Q: What does DFT (PBEsol) give for LaSbRu2O6 (space group R32, rhombohedral)?
A: The net magnetic moment is 0.2 μB/atom.

Task: estimate the MACE-MPA-0 (machine-learned potential) result for SbP4TaO10 (space group Pc, monoclinic) (-1.5% biaxial strain in (010), no Poisson relaxation).
Answer: energy relative to the unstrained cell 2.019 meV/atom and mean in-plane stress, positive in tension -1.450 GPa

Q: What does DFT (PBE) give for TlInAsBr (space group Fmmm)?
A: The calculated band gap is 0.0 eV.

Q: What does DFT (PBE) give for ZrNbC2 (space group P4/mmm, tetragonal)?
A: The elastic constant C13 is 108.0 GPa, the elastic constant C33 is 584.0 GPa, the elastic constant C44 is 171.3 GPa, the Poisson's ratio (Hill average) is 0.206, the longitudinal speed of sound in a polycrystal is 8.476 km/s and the transverse speed of sound in a polycrystal is 5.160 km/s.

Task: estimate the DFT (PBEsol) result for In2Ga2AlAs5 (space group R3m) (R3m order with 43% unlike pairs).
Answer: volume 25 Å³/atom

Q: What does LDA (VWN) give for TiNb5N6 (space group Cmmm, orthorhombic)?
A: The calculated band gap is 0.0 eV.

Task: estimate the DFT (r2SCAN) result for Ca4GeN4 (space group P21/c) (+1.5% biaxial strain in the (010) plane).
Answer: volume 16 Å³/atom

Task: estimate the WC result for MnFe2Ni9 (space group P4/mmm, tetragonal) (under biaxial strain of +2.25% in the (001) plane).
Answer: density of states within about 0.4 eV of the Fermi level 0.848 states/eV per atom, spin polarisation near the Fermi level -34.28 % and largest spin moment on one atom 3.221 μB

Task: estimate the DFT (PBEsol) result for Be2YN2Cl (space group P-6m2, hexagonal) (under biaxial strain of +1.6% in the (0001) plane).
Answer: mean electron effective mass 1.08 m_e

Q: What does DFT (PBE) give for Bi2TiWO8 (space group C2) (+1.2% uniaxial strain along [010])?
A: The mean electron effective mass is 0.86 m_e.

Task: estimate the DFT (PBE) result for CsCdClI2 (space group Pmmm, orthorhombic) (under biaxial strain of +1% in the (010) plane).
Answer: energy relative to the unstrained cell 0.611 meV/atom and mean in-plane stress, positive in tension 0.307 GPa

Q: What does DFT (PBEsol) give for Mg3P2 (space group P-3m1, trigonal) (under biaxial strain of +0.5% in the (0001) plane) (remark: without LO-TO splitting)?
A: The highest zone-center phonon frequency is 333 cm-1.